Calculated properties

Ir2P3N [No. 4]
functional: SG4
calculated band gap: 0.56 eV

C12Cl8N4S2 [C2/m]
functional: HISS
calculated band gap: 1.54 eV

V2In [Cmcm]
functional: DFT-r2SCAN
calculated band gap: 0.00 eV

Zn2LiGaSe4 [Amm2]
functional: DFT-HSE06
calculated band gap: 1.20 eV

C20H16Br2 [P-1], at 3 GPa
functional: HSE06+D3
calculated band gap: 3.93 eV

γ-Ba4Ta2O9 [No. 176], at 12 GPa
functional: DFT-HSE06
calculated band gap: 5.36 eV

ZrNb2VN4 [P2/m], spins alternating (010) planes
functional: DFT-HSE06
calculated band gap: 0.00 eV

Cs4Ag2PAs [No. 38], +1.6% biaxial strain in the (100) plane, other dimensions held
functional: DFT-r2SCAN
calculated band gap: 1.29 eV

C8H6Te2 [No. 14]
functional: r²SCAN+rVV10
calculated band gap: 2.08 eV

Hg5ZnSe5Te [No. 143], +2% biaxial strain in the (0001) plane
functional: DFT-r2SCAN
calculated band gap: 0.00 eV

C6H6N2O2Te [No. 2], +1% biaxial strain in the (001) plane
functional: r²SCAN+D3(BJ)
calculated band gap: 2.36 eV

AgFe2SbTe4 [No. 39], +1.2% biaxial strain in the (001) plane
functional: DFT-HSE06
remark: doubtful
calculated band gap: 0.25 eV